[optB88-vdW//rev-vdW-DF2] reaction Ru(CH2CHCHCH2)(PhEt)(g) + 8 H2(g) → Ru(s) + 4 C2H4(g) + 4 CH4(g), PhEt: ethylbenzene (remark: this method missed its lab check, putting depositions too far uphill): electronic energy change of the reaction, ΔE = -3.77 eV, reaction free energy ΔG(T = 200 °C, p_i = 1 bar for each gas) = -3.06 eV, reaction free energy ΔG(T = 300 °C, p_i = 1 bar for each gas) = -3.13 eV, reaction free energy ΔG(T = 400 °C, p_i = 1 bar for each gas) = -3.17 eV
[RPBE//rev-vdW-DF2] the reaction MoF5(g) → 1/6 Mo(s) + 5/6 MoF6(g) (remark: this method missed its lab check, putting depositions too far uphill): electronic energy change of the reaction, ΔE = -0.28 eV, reaction free energy ΔG(T = 200 °C, p_i = 1 bar for each gas) = 0.09 eV, reaction free energy ΔG(T = 300 °C, p_i = 1 bar for each gas) = 0.17 eV, reaction free energy ΔG(T = 400 °C, p_i = 1 bar for each gas) = 0.24 eV